Compound	Space group	Functional	Photon energy at which the direct absorption coefficient reaches 1 μm⁻¹ [eV]	Theoretical absorption edge offset above Eg [eV]	Photon energy at which the direct absorption coefficient reaches 10 μm⁻¹ [eV]	Optical absorption coefficient for vertical transitions at a wavelength of 589 nm [per μm]	Ideal solar conversion efficiency of a 0.5 micron thick PV cell without phonon-assisted absorption [%]
RbLi2PbF5	P4/mmm, #123	r2SCAN shifted to the HSE06 gap + spin-orbit coupling	5.67	0.01	5.69	0.00	0.0
SnO2	Pbcn, #60	r2SCAN shifted to the HSE06 gap	3.44	0.43	4.83	0.00	1.5